Calculations on Ti4C2SbTe [P-6m2] (on the lattice of Hf4C2SbTe) with r²SCAN yield a calculated band gap of 0.0 eV.

With GGA-PBEsol, we obtain for V4CoZn [P4/mmm] a lowest optical phonon at the zone centre (negative if imaginary) of 80.07 cm⁻¹.

With GGA-PBEsol, we obtain for AgZnSO4F [#15] (remark: without LO-TO splitting) a top optical phonon of 1073 cm-1.

Calculations on Mg2TiPb [#12] with r²SCAN yield a volume of 21 Å³/atom.

With r2SCAN+D3(BJ), we obtain for MgGeO3 [#11] (+3.6% (001) biaxial strain, out-of-plane dimension fixed) a lowest optical phonon at the zone centre (negative if imaginary) of 84.47 cm⁻¹.

Calculations on ordered Al0.25Ga0.75O [#5] with r2SCAN+D3(BJ)-ATM yield a static permittivity of 15.

With GGA-PBEsol, we obtain for Ni3V2O8 [#2] a bulk modulus of 62 GPa. Experimentally, Ni3V2O8 (orthorhombic kagome staircase, Cmce) has a bulk modulus of 139 GPa (298 K, third-order Birch-Murnaghan fit, synchrotron X-ray diffraction).

Calculations on LuZnAl [#74] with SCAN+rVV10 yield a volume of 18 Å³/atom.

Calculations on AuGaSeS [#5] with r2SCAN+D3(BJ) yield a static permittivity of 9.

With rVV10, we obtain for PtN2O2 [#166] (remark: doubtful) a hole mass (harmonic mean over directions) of 3.405 m_e.

With HSE, we obtain for HfZr2C3 [#156] (+1.6% (0001) biaxial strain, out-of-plane dimension fixed) a mean distance to the nearest neighbour of 2.204 Å, a shortest distance from C to its first shell of neighbours of 2.191 Å and a longest distance from C to its first shell of neighbours of 2.220 Å.

Calculations on KHg2InSe4 [#23] with r²SCAN yield a mean electron mass of 0.27 m_e.

With r²SCAN, we obtain for V3Au2 [#139] an energy of formation of -0.1 eV/atom.

Calculations on BaRaCaSO6 [#216] with PBEsol+D3(BJ) yield a lowest optical phonon at the zone centre (negative if imaginary) of 120.4 cm⁻¹, a mean electronic relative permittivity of 4.268, a long-wavelength refractive index (mean over directions) of 2.066 and a birefringence (extraordinary less ordinary index) of 0.000.

With HSE, we obtain for Nb4Ni4SiGe3 [#107] a density of states within about 0.4 eV of the Fermi level of 0.564 states/eV per atom.

With EAM (force field), we obtain for Ag5Cu3 [#123] (+1.5% strain applied along the [110] axis) an energy relative to the unstrained cell of 0.524 meV/atom and a uniaxial stress, positive in tension of 0.768 GPa.